Simulation summary

SevenNet-0 (machine-learned potential) predicts that Sr2HfZrO6 (P4/m) has an elastic Debye temperature of 518.1 K.

rVV10 gives Ta3CSe3 (R-3) an energy of formation of -0.64 eV/atom.

PBEsol+SOC gives C_O (site 3 of 4) in monoclinic lanthanum tantalate (P2_1/c) (doped with 6.25% carbon) (remark: doubtful) a calculated widest gap near the Fermi level of 0.997 eV.

DFT-r2SCAN predicts that the (010) ordered Rb0.5K0.5C surface (Pnma) (5.7 Å thin film) has a calculated smallest direct gap of 2.990 eV.

PET-MAD-S 1.6+D3(BJ) (machine-learned potential) predicts that ScInAl6N8 (C2/m) has a bulk modulus of 248 GPa.

Experiment gives TiO2 (rutile, P42/mnm) a mean surface energy of 2.2 J/m² (calorimetry). DFT-HSE06 predicts that the (110) titanium dioxide-II surface (Pbcn) (7.0 Å thin film) has a surface energy of 0.86 J/m2.

r²SCAN+D3(BJ) predicts that the (110) surface of K3NbSe2Te2 (Fmm2) (20.2 Å film) has a calculated smallest direct gap of 1.585 eV.

DFT-r2SCAN predicts that Ta_Ge in Heusler MnCo2Ge (doped with 12.5% tantalum) has a density of states within about 0.4 eV of the Fermi level of 0.361 states/eV per atom, a spin polarisation near the Fermi level of 58.56 %, a net spin moment of the cell of 41.01 μB and a largest spin moment on one atom of 3.376 μB.

PET-OMat-S (machine-learned potential) gives YTi2Ga2 (I4/mmm) an energy of formation of -0.41 eV/atom.

DFT-PBEsol predicts that Ni6Cu5Al (Immm) has a lattice constant a of 3.576 Å, a lattice constant b of 6.859 Å, a lattice constant c of 10.69 Å, a density of 8.826 g/cm³, a mean distance to the nearest neighbour of 2.462 Å and a mean distance from Cu to its 12 nearest neighbours of 2.491 Å.

HISS gives Pd2Cu7 (P-31m) a density of states within about 0.2 eV of the Fermi level of 0.228 states/eV per atom.

SG4 predicts that InGeTe3 (P-31m) has a calculated smallest direct gap of 0.648 eV.